| crystal | system | theory | remark | energy of reaction with all species adsorbed separately [eV] |
|---|---|---|---|---|
| HI* dissociation into H* and I* on N(CH<sub>3</sub>)<sub>2</sub>-covered Mo(110) (N(CH<sub>3</sub>)<sub>2</sub> coverage 4.5 nm⁻²) | supercell area of 1.12 nm² | rev-vdW-DF2 | not checked against measurements; the layer rearranges into a higher form than its reference, and a lower one may exist | -2.38 |
| Ir(CH<sub>2</sub>CHCH)(CO)<sub>3</sub>* → Ir(CO)<sub>3</sub>* + CH<sub>2</sub>CHCH* on Ir(100) | - | RPBE//rev-vdW-DF2 | this method puts whole depositions too far uphill | -0.43 |